Simulation summary

| Crystal | Space group | Case | Method | Remark | Result |
|---|---|---|---|---|---|
| BiLuO4 | P2/c, #13 | (001) face, slab thickness = 10.8 Å | r2SCAN | - | average nearest-neighbour interatomic distance 2.062 angstrom; slab thickness between the outermost nuclei 10.24 angstrom; closest atom–atom distance 2.006 angstrom |
| Al5Zn2Ba | Immm, #71 | (100) face, slab thickness = 10.6 Å | HSE06 | - | computed band-gap energy 0.00 eV |
| TiPdIn | P63/mmc | (10-10) surface, 16.0 Å film | TASK | - | density of states within about 0.2 eV of the Fermi energy 0.740 states/eV per atom |
| Ru2BaO6 | Pbam, #55 | (010) face, slab thickness = 10.1 Å | r2SCAN | - | computed band-gap energy 0.00 eV |
| D022 Al3Ta | - | - | r²SCAN-L | - | density of states within about 0.4 eV of the Fermi energy 0.180 states/eV per atom |
| Fe4Pd3Ni | C2/m | (010) surface, 5.4 Å film | PBEsol | - | surface energy 2.25 J/m2 |
| Cu2PtAgIr8 | Imm2, #44 | - | PBEsol | - | longitudinal sound speed in the polycrystalline material 4.758 km s⁻¹; v_t (polycrystal) 2.290 km s⁻¹; Debye temperature from elastic constants 318.1 K |
| CuRuYLa | - | (110) thin film, thickness of about 7 Å, with substitution of the outermost Cu by Ag | HSE06 | - | vacuum work function 3.29 eV |
| Al2Au4Mn | I4/mmm, #139 | neutral Mn vacancy defect, periodic cell with 28 atoms | HSE12s | doubtful | total spin moment per cell 4.741 μ_B |
| InAlN2 | Pna21 | (010) surface, 10.0 Å film | AM05 | doubtful: it includes the strain energy of another functional's geometry | surface energy 1.89 J/m2 |
| BiZnTi | I4/mmm, #139 | - | PET-OMat-S (machine-learned potential) | - | arithmetic mean of the Voigt and Reuss shear moduli 23.54 GPa; Hill Young's modulus E_H 62.54 GPa; c11 97.06 GPa; c12 50.79 GPa; c13 40.93 GPa; c33 89.37 GPa |
| Ta2AlScO8 | Cmmm, #65 | - | HSEsol | - | computed band-gap energy 3.92 eV |